Simulation summary

Crystal & Space group & Case & Method & Remark & Result & measured \\
\hline
InBi₂SbTe₆ & - & 2D slab & DFT (PBEsol) & - & calculated energy gap 0.35 eV & - \\
BiCuCl₄ & C2/m & - & SevenNet-l3i5+D3(BJ) (machine-learned potential) & - & lowest ω_opt(Γ) (< 0 if imaginary) -83.88 cm^-1 & - \\
InBSH₄ & F4̄3m & - & DFT (r2SCAN) & - & mean density of states in a window of roughly ±0.2 eV centred on EF 0.072 states/eV per atom & - \\
ordered InTe₀.₅Se₀.₂₅S₀.₂₅ & P3m1 & - & PBE+D3(BJ) & - & enthalpy of formation -0.36 eV/atom & - \\
ordered Ga₀.₅Al₀.₅As & P3m1 & - & MS2 & - & orientationally averaged effective hole mass (harmonic average) 0.191 mₑ & - \\
Zr₂HfS₆ & P3̄m1 & under biaxial strain of -1.2% in the (101̄0) plane & PET-MAD-S 1.6 (machine-learned potential) & - & strain-induced change in total energy 2.464 meV per atom; mean in-plane stress σ∥ (positive = tensile) -1.786 GPa & - \\
Zr2SiPb & Pmn21 & -2% uniaxial strain along [010] & DFT (PBE) & - & calculated energy gap 0.00 eV & - \\
ordered Ge₁.₅Si₁.₅N₄ & Pm & +1% strain along the [001] axis, no transverse cell relaxation & PBEsol+D3(BJ) & - & electron effective mass 0.37 mₑ & - \\
NbHfO₄ & R3̄m & +3.6% [0001] uniaxial strain & CHGNet 0.3.0 (machine-learned potential) & - & strain-induced change in total energy 5.648 meV per atom; σ (uniaxial, tension positive) 4.077 GPa & - \\
Al3As2Sb & I-4m2 & - & DFT (LDA) & doubtful & electron effective mass 0.39 mₑ & - \\
ordered CsBaCl₂.₅Br₀.₅ & Cmmm & - & HSE06@PBE & - & calculated energy gap 5.70 eV & - \\
Al₂NiTi & I4/mmm & - & WC & - & mean density of states in a window of roughly ±0.2 eV centred on EF 1.059 states/eV per atom; average band velocity magnitude at EF 2.202 10⁵ m/s; DOS spin polarization near EF 8.69 %; largest atomic spin magnetic moment 0.562 μB & - \\
strontium subnitride & R3̄m & +2.4% [0001] uniaxial strain & PET-OMAD-S (machine-learned potential) & - & volume 31.3 Å^3/atom & - \\
Ta₂AlLaS₈ & C2 & - & DFT (r2SCAN) & - & density ρ 4.716 g/cm³; mean distance to the closest neighbouring atom 2.383 Å; unit cell dimension a 7.804 Å; b lattice parameter 14.03 Å; cell length c 6.005 Å; angle between the a and c axes of the conventional cell 122.9 degrees & - \\
IrNiCl₆ & C2 & - & DFT (LDA) & - & volume 19.9 Å^3/atom & - \\
In₃Mg & Pm3̄m & - & DFT (PBEsol) & - & density ρ 6.422 g/cm³; mean distance to the closest neighbouring atom 3.230 Å; unit cell dimension a 4.568 Å; Mg-site bond length averaged over the 12 nearest neighbours 3.230 Å & a = 4.6 Å (L1_2 (AuCu3 type)) \\
HgRb₂F₄ & I4/mmm & - & AM05 & - & volume 20.3 Å^3/atom & - \\
germanium carbide & P3m1 & -4.5% equibiaxial strain in (0001), other strain components zero & GLLB-SC & - & calculated minimum direct band gap 4.277 eV & - \\
CaPbNb2O6 & P4mm & - & MACE-MPA-0 (machine-learned potential) & - & volume 13.6 Å^3/atom & - \\
antifluorite dirhodium phosphide & - & with the lattice vectors of Rh₂As & DFT (r2SCAN) & - & Poisson's ratio (Hill) 0.322; polycrystalline longitudinal sound velocity 5.084 km s⁻¹; polycrystalline transverse sound velocity 2.606 km s⁻¹; θD from the mean sound velocity 349.3 K & - \\
Lu₃Sb₅O₁₂ & I4̄3m & - & r²SCAN0 & - & calculated energy gap 5.12 eV & - \\
ZnMg₂Cl₆ & C2/m & under biaxial strain of +2% in the (100) plane & PBE+D3(BJ) & - & lowest ω_opt(Γ) (< 0 if imaginary) 79.02 cm^-1; mean electronic dielectric constant ε∞ 3.037; static refractive index n(0) averaged over directions 1.743 & - \\
Cd₂NF & R3̄m & +1.5% [0001] uniaxial strain & RPBE & - & mean density of states in a window of roughly ±0.2 eV centred on EF 0.132 states/eV per atom; strain-induced change in total energy 0.709 meV per atom; σ (uniaxial, tension positive) 1.108 GPa & - \\
Ba2SrTi3O9 & Pm & -1.6% biaxial strain in the (001) plane & PET-MAD-S 1.6 (machine-learned potential) & - & strain-induced change in total energy 4.261 meV per atom; mean in-plane stress σ∥ (positive = tensile) -3.500 GPa & - \\